First-principles data

compound  case  functional  remark  lower bound on log10 of the ratio of uptake rates, Co(0001) to SiO2, at 350 °C  upper end of the range of log10(rate on Co(0001) / rate on SiO2) for uptake at 350 °C
bare Co(0001) versus amorphous SiO2 with 4.1 OH per nm²  initial uptake of trichloro(cyclopentadienyl)hafnium with no inhibitor, precursor at 10 Pa  transition-state theory on optB88-vdW//r²SCAN+rVV10 (no better than guessing on published processes)  r2SCAN+rVV10 missed its lab check on sticking probabilities; first steps on ideal surfaces, not a film's selectivity; one patch of a glass that a learned potential made; the limits are for a further step that takes 1 s or no time; the slab has a lower form; this approach missed its lab check on selectivity; uptake on Co(0001) may be too high; uptake on SiO2 may be too low  0.5  1.8